Simulation summary

HSE06 on r2SCAN geometries gives a Ga atom (neighbours O at 1.82, 1.83, 1.84 and 1.93 Å; nearest metal Ga at 3.05 Å; 2.35 Å from the defect) at an O vacancy (charge +2; the missing O was bonded to 2 Ga and 1 Zn; nearest metals Ga at 1.6 Å, Ga at 2.4 Å, Zn at 2.8 Å, Ga at 3.4 Å and Ga at 3.6 Å) in gallium zinc oxide (amorphous, 5 Ga per 1 Zn) (remark: such values missed their lab check; a learned potential made the glass) a ⁷¹Ga quadrupole coupling C_Q (eQV_zz/h) of 23.3 MHz and a η$_Q$ of 0.44. HSE06 on r2SCAN geometries predicts that a Ga atom (bonded to 4 O; 3.58 Å from the defect) at an O vacancy holding one H (charge -1; as H on metal; the missing O was bonded to 3 Ga; nearest metals Ga at 1.7 Å, Ga at 1.7 Å, Ga at 2.0 Å, Ga at 3.3 Å and Ga at 3.3 Å) in Ga$_2$O$_3$ in the amorphous phase (remark: such values missed their lab check; a learned potential made the glass; metals trap two of the electrons; the sign means little, as η is near 1) has a ⁷¹Ga quadrupole coupling C_Q (eQV_zz/h) of 10.7 MHz. LAK on r2SCAN geometries predicts that a Ga atom (bonded to 4 O at 1.81 to 1.89 Å) (the higher in coupling of 2 such) in indium gallium oxide (amorphous, 1 In per 5 Ga) (quenched structure 3, no defects) (remark: such values missed their lab check; a learned potential made the glass) has a ⁷¹Ga quadrupole coupling C_Q (eQV_zz/h) of -17.4 MHz. LAK on r2SCAN geometries gives a Ga atom (bonded to 5 O at 1.87 to 2.16 Å) in indium gallium oxide (amorphous, 1 In per 1 Ga) (quenched structure 8, no defects) (remark: such values missed their lab check; a learned potential made the glass) a ⁷¹Ga quadrupole coupling C_Q (eQV_zz/h) of -17.4 MHz.